{"formula": "Fe2CoAl4", "sg": "I4/mmm", "case": "neutral Fe vacancy (V_Fe), 28-atom supercell, referenced to the pure elements", "xc": "r2SCAN+rVV10", "remark": "doubtful: it includes the strain energy of another functional's geometry", "defect formation enthalpy ΔHf [eV]": 0.32}